DFT results

Li$_4$NbO$_5$ in #2 | DFT-HSE06 (remark: the magnetic order is undecided) | largest atomic magnetic moment 0.66 μB | energy advantage of parallel spin alignment over the best alternative arrangement 0.0 meV per magnetic atom
LiScRhBi in #216 | DFT-HSE06 | calculated min. direct gap 0.64 eV
NaFe2SbO6 in Pbcm | r2SCAN+U | calculated density 5.02 g/cc | energy relative to competing phases 73 meV/atom
Hf$_2$Ti$_2$Pd in #139 | DFT-r2SCAN | calculated density 10.01 g/cc | energy relative to competing phases 39 meV/atom | atomisation energy per atom 5.51 eV per atom | D(E$_F$) 0.88 per eV per atom
Cs$_2$SrAu$_2$Bi$_2$ in #141, (103) surface | r2SCAN+rVV10 (remark: perhaps lowered by a distortion) | E$_{surf}$ 0.33 J/m^2
Ti$_3$SiO in #63 | DFT-r2SCAN | bulk modulus B 182 GPa
CoCrF7 in I-4 | r2SCAN+U+rVV10 | shear modulus G 32 GPa | E-modulus 79 GPa
CaAlGe$_3$ in #166 | DFT-r2SCAN | calculated density 4.23 g/cc | energy relative to competing phases 39 meV/atom | atomisation energy per atom 3.83 eV per atom | D(E$_F$) 0.06 per eV per atom